DFT results

formula; symmetry; system; functional; remark; result
SnAs; -; slab cut parallel to the (10-10) plane, ca. 10 Å thick; r2SCAN meta-GGA; doubtful; electronic density of states near the Fermi level (within about 0.2 eV) 0.391 states/eV per atom
ScSH; P-6m2; (11-20) surface, 3.5 Å film; WC; -; calculated Eg^dir 0.465 eV
Ga2SSeTe; Cm, no. 8; substitutional Cl impurity at the S site, 1 out of 6; PET-OMat-S (machine-learned potential); -; substitution energy E_sub 0.02 eV
Y3AsS2; Immm, no. 71; (1 0 0) slab, film 3.9 angstroms in thickness; HSEsol; doubtful: it includes the strain energy of another functional's geometry; γ_surf 1.25 J/m2
Mg2TeO5; C2/c, no. 15; substitutional In impurity at the Mg site, with 8.33% indium; r2SCAN meta-GGA; -; "lattice constant a 10.45 Å; unit-cell edge length b 5.197 Å; c lattice constant 7.235 Å; mean dopant–neighbour distance over the 6 closest atoms 2.181 Å; atomic volume change ΔΩ/Ω0 2.431 %"
Ta3W2Mo; P2/m; (100) surface, 5.6 Å film; HSE06 hybrid DFT; doubtful: it includes the strain energy of another functional's geometry; γ_surf 3.52 J/m2
AlAg2BO4; I-4, no. 82; (1 0 0) slab, film 12.0 angstroms in thickness; r2SCAN meta-GGA; -; valence band maximum below the vacuum level 5.59 eV
Ni3Ti5; Im-3m, no. 229; -; mBEEF; -; atomic volume 13.9 A^3/atom
MnTi2F9; P-3m1, no. 164; -; LDA+U; -; largest local spin magnetic moment μ_spin 4.651 μB
IrMgSrO6; P312, no. 149; (11-20) slab, film 10.4 angstroms in thickness; DFT (PBEsol); -; E_vac − E_CBM 5.03 eV
Bi2La4AsN2; C2/m, no. 12; -; r2SCAN+SOC; doubtful: it includes the strain energy of another functional's geometry; ΔHf -1.39 eV atom⁻¹
H3OBr; R3m, no. 160; substitutional N impurity at the O site, 1 out of 9; r2SCAN+D3(BJ)-ATM; -; net μ_spin per cell 1 μB
Ti3MnC2As2; P3m1, no. 156; substitutional B impurity at the C site (next to 3 Mn and 3 Ti), 1 out of 8; r2SCAN+rVV10; doubtful: it includes the strain energy of another functional's geometry; substitution energy E_sub 0.27 eV
Zr5Sn4; P63/mcm; -; optB88-vdW; -; electronic density of states near the Fermi level (within about 0.4 eV) 0.621 states/eV per atom
WTaS2Se2; P3m1, no. 156; neutral S antisite on the Se site (next to 3 W), supercell of 24 atoms; MS-B86bl; -; electronic density of states near the Fermi level (within about 0.4 eV) 0.348 states/eV per atom
In2GeGa2Te5; Cm, no. 8; substitutional Al impurity at the Ga site (site 2 of 2), 1 out of 6; HSE06 hybrid DFT; -; electronic density of states near the Fermi level (within about 0.4 eV) 0.285 states/eV per atom
CaCu4Zn4; I4/m; (101) surface, 11.4 Å film; r2SCAN meta-GGA; -; "mean distance to the closest neighbouring atom 2.469 Å; slab thickness between the outermost nuclei 10.21 Å; shortest interatomic distance 2.341 Å"
SrIrSi; P4/nmm; (100) surface, 6.1 Å film; r2SCAN meta-GGA; -; "mean distance to the closest neighbouring atom 2.565 Å; slab thickness between the outermost nuclei 4.914 Å; shortest interatomic distance 2.300 Å"
NbCs2SeCl5; I4mm, no. 107; (1 0 0) slab, film 3.6 angstroms in thickness; HSE06 hybrid DFT; -; "mean distance to the closest neighbouring atom 2.651 Å; slab thickness between the outermost nuclei 3.382 Å; shortest interatomic distance 2.319 Å"
PbZnSeTe; P3m1; sheet, 3 layers; HSE06+D3; -; cleavage energy Ecl 0.31 J/m2
SnScY; P4/nmm, no. 129; (1 0 1) slab, film 7.7 angstroms in thickness; r2SCAN+rVV10; -; electron work function 2.55 eV
Al3Ga5N6P2; Cm, no. 8; -; DFT-LDA; -; electronic density of states near the Fermi level (within about 0.4 eV) 0.036 states/eV per atom
Au; Fm-3m; In substituting for Au, 1 in 27; OFR2; doubtful: it includes the strain energy of another functional's geometry; substitution energy E_sub -0.82 eV
La3SeO3; R-3, no. 148; substitutional N impurity at the O site, with 16.7% nitrogen; PBEsol0; doubtful; calculated largest spacing between adjacent energy levels near the Fermi level 1.542 eV
In6NP5; Pmm2; neutral P vacancy (site 3 of 3), 24-atom cell; DFT (PBEsol); -; calculated energy gap between occupied and unoccupied states 0.000 eV
BiCaS2Cl; C2/m, no. 12; -; TM; -; "calculated largest spacing between adjacent energy levels near the Fermi level 2.129 eV; calculated energy gap between occupied and unoccupied states 2.129 eV"
Zn2KBO3Br2; R32, no. 155; substitutional As impurity at the O site, 1 out of 12; optB88-vdW; -; "net μ_spin per cell 1.001 μB; largest local spin magnetic moment μ_spin 0.313 μB"
Ta3AsP2; P-6m2, no. 187; substitutional S impurity at the P site, 1 out of 8; DFT (PBEsol); -; electronic density of states near the Fermi level (within about 0.4 eV) 0.191 states/eV per atom
SnNi2Sb; Pbcm, no. 57; (0 1 0) slab, film 10.2 angstroms in thickness; HSE06 hybrid DFT; doubtful: it includes the strain energy of another functional's geometry; γ_surf 1.16 J/m2
Co3NbC4; Pm-3m, no. 221; -; PET-OMat-S (machine-learned potential); -; bulk elastic modulus 256 GPa
ScLuY2O6; P-6m2, no. 187; (11-20) slab, film 3.6 angstroms in thickness; r2SCAN meta-GGA; -; γ_surf 1.18 J/m2
Fe2IrRh6; C2/m; (001) surface, 19.3 Å film; DFT-LDA; -; calculated electronic band gap 0.00 eV